DFT results

ScGeTe3 (P-31m)
functional: HSE06+D3(BJ)
bulk modulus K: 34 GPa

La6P2SeS3 (C2)
functional: PET-OMAD-S (machine-learned potential)
bulk modulus K: 74 GPa

SrCu2P4 (I4/mmm)
functional: DFT-PBEsol
bulk modulus K: 90 GPa

ZrTiSb2 (R-3m)
functional: DFT-PBEsol
bulk modulus K: 99 GPa

AcSBr (P4/nmm)
functional: DFT-HSE06
bulk modulus K: 48 GPa

Ta4BN (I-4m2)
functional: SevenNet-l3i5 (machine-learned potential)
bulk modulus K: 223 GPa

HfTiGe (I4/mmm)
functional: SevenNet-l3i5 (machine-learned potential)
bulk modulus K: 122 GPa

SrNiTeO6 (P312)
functional: DFT-PBEsol
bulk modulus K: 107 GPa

Ti3Co2IrAl6 (Cmmm)
functional: DFT-HSE06
bulk modulus K: 153 GPa

BaWAs3 (C2/m)
functional: PET-OMAD-S (machine-learned potential)
bulk modulus K: 43 GPa

SrGdO4 (Cm)
functional: MACE-MPA-0 (machine-learned potential)
bulk modulus K: 72 GPa

Sc5InN6 (P-3m1)
functional: PET-OMAD-S (machine-learned potential)
bulk modulus K: 196 GPa